compound  space group  case  functional  remark  E<sub>f</sub> [eV/atom]  measured
Mo1 O6 Te1  P4/mbm, #127  -  r2SCAN meta-GGA  -  -1.42  -
Cs1 O6 Ti2 Y1  P4/mmm, #123  -  PW91  doubtful: it includes the strain energy of another functional's geometry  -2.87  -
Ba1 O6 Pb1 Sn2  Amm2, #38  -  DFT (PBEsol)  -  -1.91  -
MoSi2-type Ti<sub>2</sub>Pd  -  -  rev-vdW-DF2  -  -0.46  -
Mo3 Re1 S8  Pmm2, #25  -  PET-MAD-S 1.6 (machine-learned potential)  doubtful: it includes the strain energy of another functional's geometry  -0.86  -
ScNbB4  P6/mmm  -  LAK  -  -0.88  -
In1 Sb1 Se3  R3m, #160  -  PBEsol+D3(BJ)  -  -0.38  -
In3Ga2AlP6  Cm  -  DFT (PBE)  -  -0.34  -
rock-salt TaC  Fm-3m  -  DFT-LDA  doubtful  -0.66  formation enthalpy -146.5 kJ/mol (298 K)
zirconium orthogermanate (ZrGeO<sub>4</sub>)  Cmmm, #65  -  r2SCAN meta-GGA  -  -2.71  -
As5 K3 O9  P31m, #157  -  DFT (PBEsol)  -  -1.47  -
NaAuCl2  P4/mmm  -  DFT-LDA  -  -1.04  -
wurtzite lithium fluoride  -  -  DFT-LDA  -  -3.17  LiF (Fm-3m): formation enthalpy -611.7 kJ/mol (298 K)
Na2CdF2Cl2  P4/mmm  -  DFT-LDA  doubtful: it includes the strain energy of another functional's geometry  -1.99  -
Mo3 Se1 Te7 W1  Pm, #6  -  r2SCAN+D3(BJ)  -  -0.28  -
Cu1 Li1 Pt1  Imma, #74  -  DFT-LDA  doubtful: it includes the strain energy of another functional's geometry  -0.28  -
HfTaCN  P3m1  P3m1 order with 62% unlike pairs  DFT (PBEsol)  -  -0.86  -
Mo1 Re1 Se4  P-6m2, #187  -  LAK  doubtful: it includes the strain energy of another functional's geometry  -0.33  -
RuAg2  Fm-3m  -  DFT (PBEsol)  doubtful: it includes the strain energy of another functional's geometry  1.18  -
WGe2SiO8  P3  -  DFT (PBE)  doubtful: it includes the strain energy of another functional's geometry  -1.92  -
Cu11 Ni1  P-6m2, #187  -  r2SCAN meta-GGA  doubtful: it includes the strain energy of another functional's geometry  0.04  -
Sc4YBN6  P3m1  -  MACE-MPA-0 (machine-learned potential)  -  -1.31  -
Mn2 Ni3 Pt3  P4mm, #99  -  DFT-LDA  doubtful: it includes the strain energy of another functional's geometry  -0.10  -
ordered In<sub>0.25</sub>Ga<sub>0.75</sub>S  P3m1, #156  -  PBE+D4  -  -0.67  -
Co2 Hf1 Pt2  I4/mmm, #139  -  DFT (PBE)  -  -0.38  -
La2 Sc1 Ti1  Pmm2, #25  -  DFT-LDA  -  0.29  -
Ga4 Mo1  Immm, #71  -  DFT (PBE)  doubtful: it includes the strain energy of another functional's geometry  0.10  -
Al3 Eu1 Pd2  P6/mmm, #191  -  PBE+U  -  -0.73  -
ordered Ga<sub>0.5</sub>Al<sub>0.5</sub>As  Cm, #8  Cm order  PBE+D3(BJ)  doubtful: it includes the strain energy of another functional's geometry  -0.35  -
Ba3CdSb2O9  P-3m1  -  DFT (PBE)  -  -2.00  -
Mo3 S8 Ti1  P-6m2, #187  -  DFT (PBE)  doubtful: it includes the strain energy of another functional's geometry  -0.93  -
molybdenum hemicarbide (Mo<sub>2</sub>C)  Fd-3m, #227  -  SevenNet-0 (machine-learned potential)  -  -0.17  Mo2C (phase not stated): formation enthalpy -10.9 kcal/mol (298 K)